Simulation summary

Q: What does hybrid DFT (HSE06) give for the tetragonal Sc₅Ru₄Au(110) surface [P4/mmm] (9.1 Å thick) (remark: doubtful: it includes the strain energy of another functional's geometry)?
A: The specific surface energy is 2.0 J/m2.